Trihydrido(trimethylamine)aluminium adsorbed on bare Ru(0001) surface (cell footprint 1.01 nm²) was studied in transition-state theory on optB88-vdW//r2SCAN+rVV10 (remark: not checked against measurements), where its Arrhenius activation energy for molecular desorption (250 °C) equals 3.79 eV, its log10 k_des (k_des in s⁻¹) for desorption of the intact molecule at 150 °C equals -27.6, its log10 k_des (k_des in s⁻¹) for desorption of the intact molecule at 250 °C equals -19.0, its log10 k_des (k_des in s⁻¹) for desorption of the intact molecule at 350 °C equals -13.1 and its log10 k_des (k_des in s⁻¹) for desorption of the intact molecule at 450 °C equals -8.9.
Within transition-state theory on ωB97M-V//r2SCAN+rVV10, the reaction Ru(tmm)(CO)3 → Ru(tmm)(CO)2* + CO (Ru(tmm)(CO)3 = tricarbonyl(trimethylenemethane)ruthenium) at a full inhibitor layer of butylphosphonic acid (bound by BuPO3H2 + OH* → PC4H10O3* + H2O; 5.4 per nm²) on OH-terminated amorphous Al2O3 (7.2 OH nm⁻²) (surface cell area 1.11 nm², p = 10 Pa) (remark: not checked against measurements; a structure isn't fully relaxed; a surface atom is drawn up, over an unknown barrier; from a constrained structure, not a true saddle; one patch of a glass that a learned potential made; the final products' energy is unknown; the reference layer relaxed to a lower form; the slab has a lower form; with estimated vibrations) is found to have a base-10 logarithm of the per-site net rate in s⁻¹ at 150 °C, assuming no competing reactions of -177.4, a base-10 logarithm of the per-site net rate in s⁻¹ at 250 °C, assuming no competing reactions of -143.6 and a base-10 logarithm of the per-site net rate in s⁻¹ at 350 °C, assuming no competing reactions of -120.6.
Within transition-state theory on optB88-vdW//r2SCAN+rVV10, TaCl5 adsorbed on bare Cu(111) surface (surface cell area 0.88 nm², p = 10 Pa) (remark: not checked against measurements) is found to have a log10 θ_mol,eq (fractional, non-reactive) at 250 °C of -3.9.
polar orthorhombic (Pca21) HfO2 (in-plane lattice fixed to the polar phase's (101) plane at -2% biaxial strain, most stable orientation of this phase) was studied in DFT-PBEsol (remark: not checked against measurements), where its short lattice constant of the pseudocubic cell equals 4.917 angstrom, its intermediate edge length of the pseudocubic cell equals 5.035 angstrom and its longest pseudocubic lattice parameter equals 5.227 angstrom.
F atom transfer from adsorbed SiF2N(CH3)2 to the Si-terminated (112) surface of tetragonal MoSi2, leaving SiFN(CH3)2* was studied in r2SCAN+rVV10//rev-vdW-DF2 (remark: the same calculation in rev-vdW-DF2 missed its lab check), where its activation barrier relative to the adsorbed reactant equals 0.84 eV.
An H atom (of a hydroxyl; nearest O at 0.974 and 2.02 Å; its O has Ga at 1.88 Å (which has 4 O), Zn at 2.09 Å (4 O), Zn at 2.39 Å (4 O)) at interstitial H (charge +1; as a hydroxyl; nearest metals Zn at 2.6 Å, Ga at 2.6 Å, Zn at 2.7 Å, In at 2.8 Å and In at 3.2 Å) in amorphous phase of InGaZnO4 (3 K/ps quench) was studied in HSE06 on r2SCAN geometries (remark: such values missed their lab check, which had only other elements; a learned potential made the glass; includes a lasting rearrangement of the glass), where its NQCC C_Q for ²H equals 0.271 MHz and its η (EFG) equals 0.02.
wurtzite AlN containing 50 at.% indium relative to total cations (zero stress, single Al24In24N48 SQS, homogeneous polarization switching via the nonpolar h-BN-like phase) was studied in r2SCAN+rVV10, where its transition-state volume per cation equals 24.47 Å^3, its saddle-point c/a ratio equals 1.317 and its calculated energy gap (at the transition state) equals 1.41 eV.
O interstitial in an Pt(111)/amorphous SiO2/Pt(111) stack (N = 9.9×10¹³ cm⁻², 1.0 Å from the electrode's outermost plane at interface 2) was studied in DFT-HSE06 (remark: one site in one model; run without spin), where its number of electrons transferred from the defect to the electrode (Bader) equals -0.74 and its net Bader charge of the O atom equals -0.76 e.
Within ωB97M-V//ωB97X-D3(BJ), gaseous IrOCl (name: chlorooxoiridium) is found to have a multiplicity of the electronic ground state of 1.
the gas-phase dissociative ionization e⁻ + AsBr → As⁺ + Br + 2 e⁻ was studied in CCSD(T)//ωB97X-D3(BJ) (remark: not checked against measurements; an atom's spin-orbit lowering may be too small), where its thermodynamic energy threshold E_thr at 0 K equals 12.25 eV.
Within DFT-r2SCAN, Si diffusion via vacancies in NiAl (nickel monoaluminide) (space group #221) (at an Al lattice site with a paired Al vacancy, rich limits bounded by the pure elements or by spontaneously forming vacancies, no competing compounds included) (remark: this method missed its lab check; an upper bound; diffusion in real samples may be far faster) is found to have a diffusion activation energy at the equilibrium vacancy concentration under Ni-rich conditions of 2.88 eV and a diffusion activation energy at the equilibrium vacancy concentration under Al-rich conditions of 3.93 eV.
The reaction Sn* + 4 F* + 2 HCl(g) → Sn vacancy + SnF2Cl2(g) + 2 HF(g) at a top Sn atom (originally bonded to 6 F) on (001)-oriented SnF4 surface (simulation cell with a 1.65 nm² cross-section parallel to the surface) was studied in rev-vdW-DF2//r2SCAN+rVV10 (remark: r2SCAN+rVV10 missed its lab check on which materials etch), where its ΔE_overall per atom removed equals 2.48 eV.
Within PBE0-D3(BJ), the gas-phase reaction W(CO)5(thf) → W(CO)5 + THF (thf: tetrahydrofuran) is found to have a W-O bond length to the leaving ligand in the reactant of 2.266 angstrom, a total Wiberg-Mayer bond index to the leaving ligand of 0.23, a relaxed stretching force constant of the bond being broken of 111 N/m, a Bader fragment charge of the leaving ligand before dissociation of 0.05 e and a D_e to unrelaxed fragments of 129 kJ/mol.
the gas-phase reaction AlCl2(NHMe) → AlHCl2 + HN=CH2 was studied in transition-state theory on CCSD(T)//PBE0-D3(BJ) (remark: not checked against measurements; the saddle lies below the separated products), where its decadic logarithm of k∞ in s⁻¹ at a temperature of 200 °C equals -6.5, its decadic logarithm of k∞ in s⁻¹ at a temperature of 300 °C equals -3.1 and its decadic logarithm of k∞ in s⁻¹ at a temperature of 400 °C equals -0.7.
HfCl4 adsorbed on Cl-terminated Ge(100)-(2×1) with one Cl per dimer atom (molecular adsorption, coverage 0.78 nm⁻²) was studied in rev-vdW-DF2//r2SCAN+rVV10 (remark: not checked against measurements), where its adsorption energy E_ads (negative = exothermic) equals -0.25 eV.
Within transition-state theory on r2SCAN+rVV10, the reaction N-H* + RuCpEt(CO)2 → N-RuEt(CO)2* + CpH (RuCpEt(CO)2 = dicarbonyl(cyclopentadienyl)(ethyl)ruthenium) at a full inhibitor layer of acetic acid (bound by AcOH + NH2* → C2H3O2* + NH3; 4.3 per nm²), less one molecule per cell, on NH2/NH-terminated amorphous Si3N4 (4.3 NH2/nm², 4.3 NH/nm²) (surface cell area 1.16 nm², p = 10 Pa) (remark: not checked against measurements; its edge-sharing tetrahedra may be unusually reactive; one patch of a glass that a learned potential made; the slab has a lower form; with estimated vibrations) is found to have a lg(A/s⁻¹) for the forward reaction of the adsorbed reactant, T = 250 °C of 12.3 and a log10 of the forward rate constant from the adsorbed state (s⁻¹) at 250 °C of -9.9.